## monoclinic Y$_{6}$Ge$_{3}$SeS$_{2}$ (space group C2/m, #12)
r2SCAN results
formation energy per atom: -1.7 eV atom⁻¹

## tetragonal calcium iridium palladium antimonide (Ca$_{2}$IrPd$_{3}$Sb$_{4}$) (space group P$\bar{4}$m2, #115)
r2SCAN results
5d-projected electron count per Ir site in the occupied bands: 8.3
occupied Ir 5d band center relative to the Fermi level: -2.67 eV
4d-projected electron count per Pd site in the occupied bands: 9.4
occupied Pd 4d band center relative to the Fermi level: -3.56 eV
5s-projected electron count per Sb site in the occupied bands: 1.7
occupied Sb 5s band center relative to the Fermi level: -9.93 eV

## La2AgZn (space group P4/mmm)
r2SCAN results
hydrostatic bulk modulus: 49.9 GPa

## CaAl2O(BO3)2 (space group R-3c)
r2SCAN results
⟨V$_{Bader}$⟩(Ca): 11.8 Å3
⟨V$_{Bader}$⟩(Al): 3.6 Å3
⟨V$_{Bader}$⟩(B): 1.6 Å3
⟨V$_{Bader}$⟩(O): 17.8 Å3

## cubic zinc rhodium oxide (ZnRh$_{2}$O$_{4}$) (space group Fd$\bar{3}$m, #227)
r2SCAN results
hull distance: 0.0 meV atom⁻¹
E$_{coh}$: 4.53 eV atom⁻¹
crystal density: 7.20 g/cm3

## rhombohedral rubidium magnesium protactinium fluoride (Rb$_{2}$Mg$_{3}$PaF$_{12}$) (space group R$\bar{3}$m, #166)
r2SCAN results
formation energy per atom: -3.7 eV atom⁻¹

## tetragonal Cs$_{4}$GeSe$_{4}$ (space group P4$_{2}$/nmc, #137)
r2SCAN+rVV10 results
effective hole mass parallel to the ab plane: 3.1 m_e
effective mass of holes in the c direction: 2.2 m_e

## tetragonal calcium cobalt ruthenium silicide (CaCoRuSi$_{2}$) (space group I$\bar{4}$m2, #119)
r2SCAN results
real dielectric function ε$_{1}$(633 nm): 0.72
imaginary permittivity ε″ at 633 nm: 15

## Ag2Cr2USe6 (space group C2/m)
HSE06 results
calculated direct band gap: 0.89 eV

## orthorhombic intermetallic Ag$_{3}$GaAl (space group Cmcm, #63)
r2SCAN results
3p-projected electron count per Al site in the occupied bands: 2.5
occupied Al 3p band center relative to the Fermi level: -3.84 eV

## hexagonal nickel niobium antimonide (Ni$_{2}$NbSb) (space group P6$_{3}$/mmc, #194)
r2SCAN results
ρ × λ (worst axis): 57.9 ×10⁻¹⁶ Ω m²

## orthorhombic intermetallic La$_{2}$Pt$_{8}$Sn (space group Amm2, #38)
r2SCAN results
cell volume per atom: 20 Å³/atom